GGA-PBEsol gives PtPd5Si3 in Amm2 an electronic density of states near the Fermi level (within about 0.2 eV) of 0.192 states/eV per atom.

GGA-PBEsol gives TaAg2 in I4/mmm (at 9 GPa) a volume per atom of 15.9 Å³/atom.